We ran PBEsol on MnFe$_{3}$PtNi$_{3}$(110) surface [P4mm] (9.2 Å film) and found that its net magnetization is 1.79 μB/atom.

We ran PBEsol on NdScGe(100) surface [I4/mmm] (6.4 Å film) and found that its net magnetization is 1.47 μB/atom.

When MnPt$_{2}$Zn$_{8}$ [Immm] is calculated with optB88-vdW (remark: not the ground state), the net magnetization is 0.26 μB/atom.

When a (100) film of CoPt$_{2}$Ni (about 9 Å thick ({110} on the underlying tetragonal axes), with Sn for the outermost Pt) is calculated with HISS, the net magnetization is 0.85 μB/atom.